With MGGAC, we obtain for orthorhombic K8Au4P2BiSb (#44) a calculated bandgap of 1.4 eV.

Calculations on trigonal Sn2PbSe2Te (#156) with DFT-HSE06 yield a calculated bandgap of 0.4 eV.

With DFT-HSE06, we obtain for tetragonal Lu2SbPO8 (#111) a calculated bandgap of 4.7 eV.

With DFT-PBEsol, we obtain for the (0001) surface plane of rhombohedral Mo4Ti (#166) (13.6-Å-thick slab) a calculated bandgap of 0.0 eV.

With DFT-r2SCAN, we obtain for the (11-20) surface plane of rhombohedral Ni3Pt2Co2 (#160) (5.2-Å-thick slab) a calculated bandgap of 0.0 eV.

Calculations on the (001) surface plane of tetragonal PdRb2H2 (#139) (6.3-Å-thick slab) with DFT-r2SCAN yield a calculated bandgap of 1.5 eV.

With DFT-HSE06, we obtain for the (100) surface plane of orthorhombic TaScO4 (#31) (7.8-Å-thick slab) a calculated bandgap of 6.1 eV.

With DFT-HSE06, we obtain for monoclinic AuSrSbSe3 (#11) a calculated bandgap of 0.0 eV.